First-principles data

- cubic LaCu (Pm3̄m), constrained to the LaAg lattice: DFT (PBEsol) calculated band gap 0.00 eV
- Mg2HfTiO6 (Fm-3m): DFT-LDA (remark: doubtful) reciprocal of the direction-averaged inverse hole effective mass 1.475 m_e
- trigonal Mn₃PtNi₂Sb₃ (P3m1), -3% biaxial strain parallel to (0001): SevenNet-0 (machine-learned potential) atomic volume 17.9 A^3/atom
- hexagonal YSc (P6̄m2), ε_biax = +2.4% in the (0001) plane, all other strains zero: DFT (PBE) DOS within ~0.2 eV of E_F 1.968 states/eV per atom, average Fermi velocity 2.416 10⁵ m/s, ΔE vs. the undeformed cell 11.01 meV atom⁻¹, mean in-plane stress (negative in compression) 2.453 GPa
- tetragonal ZnIn₂SiO₆ (I4/m): PW91 (remark: doubtful: it includes the strain energy of another functional's geometry) formation energy per atom -1.59 eV per atom
- monoclinic AuIn₂Sn₂ (C2/c), uniaxial strain ∥ [001]: +1.2%: DFT (r2SCAN) atomic volume 25.0 A^3/atom
- rhombohedral GaBP₂ (R3m), -1.5% biaxial strain parallel to (0001): DFT (r2SCAN) lowest ω_opt(Γ) (< 0 if imaginary) 138.3 cm^-1
- monoclinic Cd₃Ga₂SnO₈ (Cm), ε_biax = +2% in the (100) plane, all other strains zero: DFT (PBE) ΔE vs. the undeformed cell 8.251 meV atom⁻¹, mean in-plane stress (negative in compression) 4.998 GPa
- tetragonal HfSi₄C₅ (I4̄): DFT (PBEsol) lowest ω_opt(Γ) (< 0 if imaginary) 200.2 cm^-1, mean high-frequency relative permittivity 9.590, n_∞ (orientational average) 3.097
- trigonal Mo₇RuN₈ (P3̄m1), -1.5% biaxial strain parallel to (0001): DFT (PBEsol) atomic volume 9.6 A^3/atom
- monoclinic CsH₂AsO₄ (caesium dihydrogen arsenate) (P2₁): PBE+D3(BJ) conduction-band effective mass 0.59 m_e
- orthorhombic InCl (indium monochloride) (Cmcm), uniaxial strain ∥ [010]: -1.2%: DFT (PBEsol) (remark: without LO-TO splitting) top zone-centre optical mode 135 cm^-1
- trigonal CuFeOS (P3m1): DFT (PBEsol) (remark: not the ground state) DOS within ~0.2 eV of E_F 0.623 states/eV per atom, average Fermi velocity 1.861 10⁵ m/s, spin polarization near E_F -48.85 %, maximum local spin moment 3.647 Bohr magnetons
- monoclinic RbMg₄YAs₄ (P2/m): DFT (PBEsol) conduction-band effective mass 0.33 m_e
- rock-salt HfN (Fm-3m): SevenNet-l3i5 (machine-learned potential) longitudinal sound velocity v_l (polycrystalline) 5.517 km s⁻¹, polycrystalline transverse sound velocity 2.935 km s⁻¹, Debye temperature from elastic constants 430.4 K [experiment: Debye temperature 421 K (B1, calorimetric, computed per mole of metal atoms, not per mole of all atoms, low-temperature specific heat)]
- Ti2FeAlO6 (Pmm2): vdW-DF-C09 net magnetic moment μ 0.55 μB per atom